First-principles data

Within RPBE ΔSCF on r²SCAN+rVV10 geometries, a surface Ta atom (bonded to 5 N, and to In of the adsorbate; 0.7 Å below the adsorbate-free surface's top heavy atom) beside reacted InCl3 (split into Cl2In (on Ta) and Cl (on Ta)) on adsorbate-free cubic-phase TaN(100) with structural distortion (adsorbed at a surface density of 0.65 × 10¹⁴ per cm²) (remark: its lab check passed, but had no case like this; the thin slab distorts; the surface is metastable, as it has a lower form; the slab is probably too thin, so it may be 0.4 eV off; other products may be lower) is found to have a core-level Ta 4f7/2 binding-energy shift (relative to the substrate's own line) of -0.24 eV.
Within RPBE on r²SCAN geometries, the Sb interstitial (Sb_i) in Pd2Si (palladium silicide) [P-62m] (remark: not checked against measurements; a lower, disordered structure isn't counted) is found to have a solution energy (against bulk Sb) of 1.01 eV.
the reaction Hf(MeCp)2* + H* → Hf(MeCp)* + MeCpH* on Si-terminated HfSi(210) (axes b < c < a) (MeCpH: 1-methylcyclopentadiene) was studied in optB88-vdW//rev-vdW-DF2 (remark: the same calculation in rev-vdW-DF2 missed its lab check; a lower minimum lies just before the saddle; only an estimate, as no saddle converged), where its activation barrier from the separately adsorbed reactants equals 0.52 eV.
the aqueous cleavage of the Hf-O bond of Hf(OSiH3)2(OH)-OSiH3 (a cluster model of a silicate of Hf) by H3PO4 (3 further explicit waters, etchant at 1 mol/L, a path on which the metal first binds the new group) was studied in r²SCAN-D4/SMD//B3LYP-D4 (remark: this method missed its lab check; the metal has fewer neighbors than in many solids, so may react far more easily than its film; the metal may hold too few waters; ωB97M-V's barriers on metals are below measured ones; forms with a further bridge, which can be much lower, were left out), where its Gibbs energy barrier at 25 °C (largest rise from the reactants or any minimum reached first) equals 56.1 kJ/mol and its log10 of the Eyring rate per bond in s⁻¹ (25 °C, 1 mol/L of etchant) equals 3.0.